First-principles data

formula  symmetry  case  method  result
VPtSi  F-43m  on the lattice of VRuSi  PBEsol  lowest ω_opt(Γ) (< 0 if imaginary) 281.7 cm-1
TaLi₂AsO₆  R3  -  PET-OMat-S (machine-learned potential)  lowest ω_opt(Γ) (< 0 if imaginary) 183.0 cm-1
ordered Al₀.₅In₀.₅N  R-3m  uniaxially strained by +1.5% along [0001]  LDA  lowest ω_opt(Γ) (< 0 if imaginary) 180.2 cm-1; average ε_∞ 7.213
gamma-VH2  Fm-3m  -  PBEsol  lowest ω_opt(Γ) (< 0 if imaginary) 1208 cm-1
ScAlN2  P4/mmm  -  PBEsol  lowest ω_opt(Γ) (< 0 if imaginary) 192.0 cm-1
carbon  -  2D sheet, ΔL/L_0 = +4% along the in-plane direction orthogonal to a shortest lattice vector, other dimensions clamped  PBEsol  lowest ω_opt(Γ) (< 0 if imaginary) 874.8 cm-1
diarsenic trisulfide  C2/m  -  PET-OMat-S+D3(BJ) (machine-learned potential)  lowest ω_opt(Γ) (< 0 if imaginary) 70.29 cm-1
scandium tantalate  Cmmm  keeping the AlTaO₄ lattice  PBE  lowest ω_opt(Γ) (< 0 if imaginary) -133.3 cm-1; average ε_∞ 5.281; long-wavelength index of refraction (isotropic average) 2.298
HfZrSiGeO8  Cm  -  MACE-MPA-0 (machine-learned potential)  lowest ω_opt(Γ) (< 0 if imaginary) -185.9 cm-1
ordered Y₃Sc₀.₅In₀.₅N₄  C2/m  -  SevenNet-0 (machine-learned potential)  lowest ω_opt(Γ) (< 0 if imaginary) 87.57 cm-1
tetragonal AGS  -  ε_biax = +2% in the (001) plane  PBE  lowest ω_opt(Γ) (< 0 if imaginary) 34.92 cm-1
ordered Mg₀.₅Cd₀.₅S  P3m1  keeping the MgCdSe₂ lattice  PBEsol  lowest ω_opt(Γ) (< 0 if imaginary) 31.26 cm-1; average ε_∞ 5.168; long-wavelength index of refraction (isotropic average) 2.273